Simulation summary

Q: What does r2SCAN on r2SCAN+rVV10 geometries give for reacted O3 (split into 3 × O (on Si)) on Si0.5Ge0.5(100), with OH on each dimer's Si and H on its Ge, on alternate sides of the row (coverage 0.82 per nm²) (remark: one random arrangement of the alloy; other products may be lower)?
A: The vacuum-level shift upon adsorption (vs. the adsorbate-free surface) is 0.04 eV.